Simulation summary

Formula & Space group & Method & Remark & Heat of formation [eV/atom] \\
\hline
monoclinic V$_{2}$Ni$_{2}$O$_{7}$ & C2/c, monoclinic & hybrid DFT (HSE06) & not the ground state; doubtful: it includes the strain energy of another functional's geometry & -2.10 \\